{"compound": "Pt₅Cr", "system": "(010)-cut slab, about 12 Å thick", "method": "DFT-HSE06", "computed Eg [eV]": 0.0}
{"compound": "CuBaO₄", "space_group": "P1̄", "method": "DFT-HSE06", "me* [m₀]": 2.33}
{"compound": "Na₂CN₂ (100) surface", "space_group": "C2/m", "system": "11.8 Å film", "method": "DFT (LDA)", "ionization potential (IP) [eV]": 4.3}
{"compound": "Ir₅Sc₂B₄", "space_group": "Fmmm", "system": "neutral boron vacancy (V_B), 33-atom cell, from the pure elements", "method": "PET-MAD-S 1.6 (machine-learned potential)", "defect formation energy [eV]": 0.9}
{"compound": "CoTe2", "space_group": "C2/m", "system": "(110) surface, 10.0 Å film", "method": "DFT-HSE06", "N(E) within ~0.2 eV of EF [states/eV per atom]": 0.267}
{"compound": "Cu₅NiPt₂", "space_group": "P4̄m2", "method": "DFT-PBEsol", "elastic stiffness c33 [GPa]": 258.9, "elastic stiffness c44 [GPa]": 108.3, "Poisson's ratio (Voigt–Reuss–Hill average)": 0.344}
{"compound": "Ga₄Fe₄Y₃", "space_group": "I4̄2m", "system": "neutral yttrium vacancy (V_Y), 33-atom cell, from the pure elements", "method": "MACE-MPA-0 (machine-learned potential)", "defect formation energy [eV]": 2.5}
{"compound": "Sc2GeSb2Te7", "space_group": "P-3m1", "system": "P substituting for Te (next to 3 Sc), 1 in 21", "method": "DFT (LDA)", "remark": "doubtful: it includes the strain energy of another functional's geometry", "substitutional energy [eV]": 1.1}
{"compound": "NbWMo", "space_group": "C2/m", "method": "PET-MAD-S 1.6 (machine-learned potential)", "E_form [eV per atom]": 0.0}
{"compound": "CoPSe", "space_group": "Pca21", "method": "DFT-PBEsol", "remark": "without LO-TO splitting", "maximum zone-center phonon frequency (no LO-TO splitting) [cm⁻¹]": 417}
{"compound": "AlLaGe", "space_group": "P6₃/mmc", "system": "neutral aluminum-on-germanium antisite defect (Al_Ge), 48-atom cell, from the pure elements", "method": "optB88-vdW", "remark": "doubtful: it includes the strain energy of another functional's geometry", "defect formation energy [eV]": 0.2}
{"compound": "γ-MoCuO₄", "system": "fluorine substituting for oxygen (F_O) (site 6 of 12), 1 in 24", "method": "DFT-r2SCAN", "substitutional energy [eV]": -1.0}
{"compound": "InFe₂Hf₃", "space_group": "P4/mmm", "system": "neutral indium vacancy (V_In), 24-atom cell, from the pure elements", "method": "MS-B86bl", "remark": "doubtful: it includes the strain energy of another functional's geometry", "defect formation energy [eV]": 2.5}
{"compound": "GaCo₂Sc₃", "space_group": "P4/mmm", "system": "neutral scandium vacancy (V_Sc) (13-fold site), 24-atom cell", "method": "PBEsol+SOC", "remark": "doubtful", "N(E) within ~0.4 eV of EF [states/eV per atom]": 0.584, "net spin magnetisation per cell [μ_B]": 0.145, "maximum site-projected spin moment [μ_B]": 0.449, "magnitude of the largest atomic orbital magnetic moment [μ_B]": 0.026}
{"compound": "Ca₅SrSe₆ (010) surface", "space_group": "C2/m", "system": "12.6 Å film", "method": "HISS", "computed minimum direct band gap [eV]": 3.121}
{"compound": "IrAsTe", "space_group": "P2₁/c", "system": "neutral iridium vacancy (V_Ir), 24-atom cell, from the pure elements", "method": "DFT-PBEsol", "defect formation energy [eV]": 3.1}
{"compound": "RhAg7", "space_group": "Fm-3m", "system": "neutral Ag vacancy (next to 12 Ag), 32-atom cell, Ag-rich", "method": "DFT-r2SCAN", "defect formation energy [eV]": 0.8}
{"compound": "CeSbTe (001) surface", "space_group": "P4/nmm", "system": "9.0 Å film", "method": "DFT (LDA)", "computed Eg [eV]": 0.0}
{"compound": "AgIBr₂ (100) surface", "space_group": "C2/m", "system": "11.0 Å film", "method": "r²SCAN+D4", "surface energy per unit area [J m⁻²]": 0.2}
{"compound": "NbScGe", "space_group": "I4/mmm", "system": "neutral germanium-on-scandium antisite defect (Ge_Sc), 30-atom cell, from the pure elements", "method": "BEEF-vdW", "remark": "doubtful: it includes the strain energy of another functional's geometry", "defect formation energy [eV]": 2.4}
{"compound": "Ir₃Ti₄", "space_group": "P1̄", "method": "DFT-HSE06", "computed Eg [eV]": 0.0}
{"compound": "CuCoTi₆ (100) surface", "space_group": "I4/mmm", "system": "8.4 Å film", "method": "N12", "work function Φ [eV]": 3.6}
{"compound": "Al₃In₂P₅", "space_group": "Cm", "method": "RS-DDH", "computed widest band gap in the vicinity of the Fermi level [eV]": 2.075, "computed HOMO-LUMO gap [eV]": 2.075}
{"compound": "Ga₈Se₃S₅", "space_group": "Cm", "method": "BLYP+D3(BJ)", "remark": "doubtful: it includes the strain energy of another functional's geometry", "mixing energy relative to GaSe and GaS in the P6̄m2 structure [meV per atom]": 6.879}